DFT-PBEsol predicts that Hf₂SrBaO₆ [P4/mmm] (-3% biaxial strain in the (110) plane) has a CBM effective mass of 0.43 m_e. DFT-PBE gives wurtzite GaP [P63mc] a CBM effective mass of 0.18 m_e. As measured, GaP (zincblende, F-43m) has an electron mass of 0.35 m_e. WC gives cesium bromide [Pm3̄m] (on the lattice of TlBr) a CBM effective mass of 0.45 m_e. PBE+D3(BJ) predicts that ZnCdSi₂O₆ [R3] (+1.5% biaxial strain in the (0001) plane) has a CBM effective mass of 0.30 m_e.